Simulation summary

Crystal  Space group  System  Method  Result
CuAlGe  F-43m  neutral Cu-on-Ge antisite, 24-atom cell  r2SCAN  density of electronic states g(E) within roughly 0.4 eV on either side of the Fermi level 0.264 states/eV per atom
Zr4Ta2C5  C2/m  -  MACE-MPA-0 (machine-learned potential)  volume 13 Å³ per atom
Ca2Ni2GaC  Immm, No. 71  neutral Ga-on-Ca antisite (GaCa), cell size N_atoms = 24  HSE06  density of electronic states g(E) within roughly 0.4 eV on either side of the Fermi level 0.301 states/eV per atom
BeCd2SeTe2  I-4m2, No. 119  -  r2SCAN  electron effective mass 0.14 m0
Cu2CdSnSSe3  Cm  Te substituting for Se (site 2 of 2), 1 in 12  r2SCAN  energy of substitution 0.5 eV
rock-salt HfC  -  Sb dopant on a Hf site (SbHf), 1 out of 16  PBEsol  energy of substitution 6.6 eV
RhPtAg  P2/m, No. 10  -  r2SCAN  unit cell dimension a 4.775 angstrom; b lattice parameter 2.762 angstrom; lattice constant c 6.957 angstrom; mass per unit volume 14.69 g/cm³; ⟨dNN⟩ 2.713 angstrom; mean bond length at the Pt site for 12-fold coordination 2.773 angstrom
YNi2Al2  I4/mmm, No. 139  -  MS-PBEl  density of electronic states g(E) within roughly 0.4 eV on either side of the Fermi level 0.712 states/eV per atom